First-principles data

- Nb(110) with subsurface interstitial F, 1.6 F atoms/nm², most stable site 2.15 to 4.3 Å deep: rev-vdW-DF2 height of F above the clean surface's top atoms -3.38 Å, distance from F to the nearest Nb 2.09 Å, Bader charge of F -0.87 e
- amorphous indium gallium zinc oxide with an atomic ratio of In:Ga:Zn = 1:4:1, Ga atom (bonded to 5 O; 3.85 Å from the defect) at an O vacancy (charge 0; the missing O was bonded to 2 Ga; nearest metals Ga at 1.7 Å, Ga at 1.7 Å, Zn at 2.7 Å, Ga at 2.9 Å and Zn at 3.1 Å): HSE06 on r2SCAN geometries (remark: such values missed their lab check; a learned potential made the glass) quadrupole coupling C_Q of ⁷¹Ga 18.9 MHz
- bare β-Ga2O3(010), C atom (bonded to 3 F and C; C-F 1.33 to 1.35 Å, C-C 1.55 Å) of intact adsorbed hexafluoroacetylacetone (enol), coverage 0.73 per nm²: PBEsol ΔSCF on r2SCAN+rVV10 geometries (remark: its lab check passed, but had no case like this; the surface is metastable, as it has a lower form; at best metastable, as a reacted form is lower; a bond of the surface opens) core-level C 1s binding energy (from the vacuum level of the adsorbate-free surface, calibrated to one measured line) 297.58 eV
- HCl-assisted oxidation by H2O2 in water of the Si-Ge bond in a SiH(OH)2-GeH3 cluster representing SiGe, 3 further explicit waters, etchant at 1 mol/L, its parts already together, multistep oxidation: PBE0-D3(BJ)/SMD//B3LYP-D4 (remark: this method missed its lab check; the change with temperature is unreliable; ωB97M-V's barriers for Ge and SiGe are far above those from measured etch rates) log10 of the Eyring rate per bond in s⁻¹ (80 °C, 1 mol/L of preassociated etchant) 0.7
- Hf0.5Zr0.5O2 (polar orthorhombic, No. 29) doped with Ca and W on 3.12% and 3.12% of the cation sites respectively, stress-free, one quasi-random Hf15Zr15CaWO64 cell: r2SCAN+rVV10 (remark: not checked against measurements) calculated band gap (counting any defect levels) 2.86 eV
- a free-standing (010) film of 6 cation layers cut from polar orthorhombic (Pca21) Hf0.5Zr0.5O2, polar axis c, Hf and Zr in alternate planes, with 1 HF taken up on each face per 27 Å² cell: r2SCAN on r2SCAN+rVV10 geometries (remark: not checked against measurements; the bare film is only metastable) energy change from the bare film (per HF taken up, negative if favorable) -2.397 eV
- reaction Mo(N(CH3)2)4(g) + 32/13 BH3(g) → Mo(s) + 32/13 BH2N(CH3)2(g) + 8/13 HN(CH3)2(g) + 6/13 N2(g) + 24/13 CH4(g): ωB97M(2) with measured sublimation enthalpies (remark: the same calculation in ωB97M-V missed its lab check) reaction enthalpy at 298 K -7.28 eV
- orthorhombic hafnium oxide (HfO2) (#29), tantalum substituting for hafnium paired with carbon substituting for oxygen (Ta_Hf–C_O), in its lowest form at each charge: DFT-r2SCAN (remark: not checked against measurements) lowest principal value of the elastic dipole (positive if it expands the crystal) (charge +3, Fermi level at the valence band top) -0.7 eV, middle principal value of the elastic dipole (positive if it expands the crystal) (charge +3, Fermi level at the valence band top) 7.6 eV, highest principal value of the elastic dipole (positive if it expands the crystal) (charge +3, Fermi level at the valence band top) 11.0 eV